DFT results

Calculations on GdAlO₃(100)/tetragonal HfO₂(001), lattice match 4 with r2SCAN+rVV10 yield a work of separation of 1.49 J/m^2, a shortest distance across the interface of 2.18 Å and a potential step due to the interface dipole of -0.959 eV.